Calculated properties

rutile SnO2 in P42/mnm, neutral Sn vacancy, under +3% of biaxial strain in the (001) plane, 24-atom cell
functional: DFT-LDA
mean outward NN displacement Δr around the defect: 0.111 angstrom
largest host-atom relaxation distance: 0.133 angstrom

Li2GaPTe, (110) surface slab, film thickness ~10 Å, plane indexed on the ordered lattice
functional: r2SCAN meta-GGA
remark: doubtful
N(E) within ~0.2 eV of E_F: 0.255 states/eV per atom

MgGeO2 in P21/m, No. 11
functional: SevenNet-l3i5 (machine-learned potential)
remark: doubtful: it relaxed to a cell whose proportions differ from the given one's by over 8%
frequency of the highest optical mode at Γ in the computed cell: 599.0 cm-1

hexagonal MoSi2, (0001) surface plane, thickness t = 11.0 Å
functional: DFT (PBE)
electron work function: 4.2 eV
measured: MoSi2 (I4/mmm): work function 4.73 eV

trigonal Te in P3221, As substituting for Te, under +1% of biaxial strain in the (0001) plane, 1 in 27
functional: PBE+D3(BJ)
remark: doubtful: the k-mesh, or the interpolation on it, may be too coarse
length of lattice vector c: 5.938 angstrom
average distance from the dopant site to its 2 nearest neighbors: 2.748 angstrom
per-atom volume change ΔV/V_0: -1.208 %

sudburyite (PdSb) in P63/mmc, No. 194, Pt_Pd center, 1 of 16 replaced
functional: optB86b-vdW
remark: doubtful: it includes the strain energy of another functional's geometry
substitution energy E_sub: 0.0 eV

Cr5Te3S5 in Cm
functional: SevenNet-l3i5 (machine-learned potential)
volume per atom: 20 Å³ per atom

Pt6TiSi2 in P3, No. 143, As_Si center (site 1 of 2), 1 of 6 replaced
functional: DFT (PBEsol)
substitution energy E_sub: 1.4 eV

Al2SiO5 in Cmcm, (001) surface, 4.5 Å film
functional: DFT (PBE)
remark: doubtful: it includes the strain energy of another functional's geometry
surface formation energy: 1.7 J m⁻²

Zn2SeTe in R3m, No. 160, As_Se center, 1 of 7 replaced
functional: DFT (PBEsol)
computed largest energy gap near the Fermi level: 0.699 eV
computed occupied-unoccupied gap: 0.000 eV
measured: undoped ZnSe0.5Te0.5 (alloy, F-43m): band gap 2.3 eV

TaMo2ReS8 in Imm2, No. 44, Sb_S center (site 4 of 4), doped with 12.5% antimony
functional: optB88-vdW
computed occupied-unoccupied gap: 0.000 eV

MgSiO3 in C2/m, neutral Si vacancy, 30-atom cell, from the pure elements
functional: SevenNet-0+D3(BJ) (machine-learned potential)
E_f: 10.9 eV